Calculated properties

monoclinic SmTi4N6(10-1) surface (C2/m) by r2SCAN => vacuum work function 2.51 eV
orthorhombic Sc4Sb3Te(201) surface (Cmmm) by r2SCAN+rVV10 => vacuum work function 3.87 eV
CsCl-type ScRh(110) surface by r2SCAN => vacuum work function 3.98 eV
hexagonal Ni2Si3(20-25) surface (P63/mmc), no spin by r2SCAN => vacuum work function 4.56 eV
orthorhombic La3RhSn(001) surface (Pnma) by r2SCAN => vacuum work function 2.47 eV
orthorhombic NbRuB(101) surface (Pmma) by r2SCAN => vacuum work function 3.94 eV
tetragonal Fe4RhSi(110) surface (P4/mmm) by r2SCAN => vacuum work function 4.75 eV
cubic Ni2TiSi(110) surface (Fm-3m), no spin by r2SCAN => vacuum work function 4.21 eV
orthorhombic Tm2Te5(010) surface (Cmcm) by r2SCAN+rVV10 => vacuum work function 4.92 eV
orthorhombic SmPdGe(201) surface (Pnma) by r2SCAN => vacuum work function 3.37 eV
tetragonal YCu4Zn2(301) surface (I4/mmm) by r2SCAN => vacuum work function 3.88 eV
orthorhombic Ca5Al2Bi6(120) surface (Pbam) by r2SCAN => vacuum work function 3.75 eV
orthorhombic Ba3ZnIn(010) surface (Cmcm) by r2SCAN => vacuum work function 2.36 eV
anti-CdI2-type Ag2F(0001) surface by r2SCAN => vacuum work function 6.62 eV
rhombohedral Sc5N4(0001) surface (R-3m) by r2SCAN => vacuum work function 4.75 eV
corundum-type Ti2O3 (R-3c), (01-12) surface by r2SCAN => vacuum work function 2.93 eV; vs lab value: Ti2O3 (R-3c): work function = 3.9 eV (single crystal, (10-12) face, UHV cleaved)